DFT results

Formula  Case  Functional  Mean bond length from Fe to the ligand's ring N [Å]  Mean bond length from Fe to water [Å]  Number of hydrogen bonds donated to the outer waters  Number of hydrogen bonds accepted from the outer waters
aqueous [Fe(C2H3N3)(H2O)5]³⁺  octahedral, sextet, ligand bound by 1 ring N, protonated at ring N; ligand, in any protonation state: 1,2,4-triazole  B3LYP-D4/C-PCM with 12 explicit outer waters  2.108  2.045  10  2
[Fe(C3H4N2)(H2O)5]3+ (solvent: water)  octahedral, sextet, ligand bound by 1 ring N, protonated at ring N; ligand, in any protonation state: pyrazole  B3LYP-D4/C-PCM with 12 explicit outer waters  2.083  2.046  10  1
aqueous species Fe(C3H4N2)(H2O)5²⁺  octahedral, quintet, ligand bound by 1 ring N, protonated at ring N; ligand, in any protonation state: pyrazole  B3LYP-D4/C-PCM with 12 explicit outer waters  2.128  2.187  10  3
[Fe(C3H4N2)2(H2O)4]3+ (solvent: water)  octahedral, sextet, ligand bound by 2 ring N, protonated at ring N ×2; ligand, in any protonation state: pyrazole  B3LYP-D4/C-PCM with 12 explicit outer waters  2.088  2.042  9  1